Computed values

compound & symmetry & functional & remark & result \\
\hline
Mo₅Ta₄ & P3̄m1 & EAM (force field) & - & C44 87.81 GPa; polycrystalline Poisson's ratio ν (Hill average) 0.319; longitudinal sound velocity vl (polycrystalline) 5.114 km/s; vt (polycrystal) 2.635 km/s; elastic Debye temperature θD 344.4 K \\
In₂N₄SnZn & I4̄2m & DFT (LDA) & - & C44 87.08 GPa; polycrystalline Poisson's ratio ν (Hill average) 0.326; longitudinal sound velocity vl (polycrystalline) 5.669 km/s; vt (polycrystal) 2.881 km/s; elastic Debye temperature θD 396.3 K \\
Au₂SbSn & R3̄m & PET-OMat-S (machine-learned potential) & doubtful: it relaxed to a cell whose proportions differ from the given one's by over 8% & C44 35.64 GPa; polycrystalline Poisson's ratio ν (Hill average) 0.394; longitudinal sound velocity vl (polycrystalline) 2.861 km/s; vt (polycrystal) 1.196 km/s; elastic Debye temperature θD 140.1 K \\
Al₃CuNi₂Y₃ & P6̄2m & MACE-MPA-0 (machine-learned potential) & - & C44 62.18 GPa; polycrystalline Poisson's ratio ν (Hill average) 0.286; longitudinal sound velocity vl (polycrystalline) 5.142 km/s; vt (polycrystal) 2.816 km/s; elastic Debye temperature θD 353.0 K \\
BeMgO₄Zn₂ & I4̄2m & SevenNet-l3i5 (machine-learned potential) & - & C44 86.21 GPa; polycrystalline Poisson's ratio ν (Hill average) 0.327; longitudinal sound velocity vl (polycrystalline) 6.997 km/s; vt (polycrystal) 3.545 km/s; elastic Debye temperature θD 536.0 K \\
P₂Ru₃Ti₂ & R3m & PET-MAD-S 1.6 (machine-learned potential) & - & C44 78.53 GPa; polycrystalline Poisson's ratio ν (Hill average) 0.316; longitudinal sound velocity vl (polycrystalline) 6.299 km/s; vt (polycrystal) 3.270 km/s; elastic Debye temperature θD 449.5 K \\
In₄N₅Y & I4̄m2 & PET-MAD-S 1.6 (machine-learned potential) & - & C44 65.76 GPa; polycrystalline Poisson's ratio ν (Hill average) 0.341; longitudinal sound velocity vl (polycrystalline) 5.495 km/s; vt (polycrystal) 2.702 km/s; elastic Debye temperature θD 357.4 K \\
F₆InNaRb₂ & I4/m & PET-MAD-S 1.6 (machine-learned potential) & doubtful & C44 20.32 GPa; polycrystalline Poisson's ratio ν (Hill average) 0.271; longitudinal sound velocity vl (polycrystalline) 4.170 km/s; vt (polycrystal) 2.338 km/s; elastic Debye temperature θD 306.1 K \\
In3Al2P2Sb3 & R3m & SevenNet-0+D3(BJ) (machine-learned potential) & - & C44 8.54 GPa; polycrystalline Poisson's ratio ν (Hill average) 0.383; Vickers hardness (empirical model) 2.010 GPa; longitudinal sound velocity vl (polycrystalline) 3.793 km/s; vt (polycrystal) 1.652 km/s; elastic Debye temperature θD 182.7 K \\
BMg₃N₃ & P4/mmm & PET-OMat-S (machine-learned potential) & - & C44 35.92 GPa; polycrystalline Poisson's ratio ν (Hill average) 0.287 \\
ScZnAsO & P4/nmm & PET-MAD-S 1.6 (machine-learned potential) & - & C44 4.01 GPa; polycrystalline Poisson's ratio ν (Hill average) 0.380 \\
Hg₃MgTe₅Zn & R3m & PET-OMat-S (machine-learned potential) & - & C44 12.98 GPa; polycrystalline Poisson's ratio ν (Hill average) 0.311; longitudinal sound velocity vl (polycrystalline) 2.906 km/s; vt (polycrystal) 1.521 km/s; elastic Debye temperature θD 154.9 K \\
Cd₂Rh₃Sb & P3̄m1 & SevenNet-l3i5 (machine-learned potential) & doubtful: the cell is unstable against strain in DFT & C44 15.49 GPa; polycrystalline Poisson's ratio ν (Hill average) 0.444; longitudinal sound velocity vl (polycrystalline) 4.133 km/s; vt (polycrystal) 1.310 km/s; elastic Debye temperature θD 172.9 K \\
KNaTl2Si2 & P4mm & PET-OMat-S (machine-learned potential) & - & C44 6.07 GPa; polycrystalline Poisson's ratio ν (Hill average) 0.352; longitudinal sound velocity vl (polycrystalline) 2.593 km/s; vt (polycrystal) 1.238 km/s; elastic Debye temperature θD 134.6 K \\
Cd₄S₅Te₂Zn₃ & R3m & DFT-PBEsol & - & C44 14.39 GPa; polycrystalline Poisson's ratio ν (Hill average) 0.354; longitudinal sound velocity vl (polycrystalline) 3.976 km/s; vt (polycrystal) 1.889 km/s; elastic Debye temperature θD 217.4 K \\
CoHf₄Ru & I422 & PET-OMat-S (machine-learned potential) & - & C44 13.88 GPa; polycrystalline Poisson's ratio ν (Hill average) 0.443 \\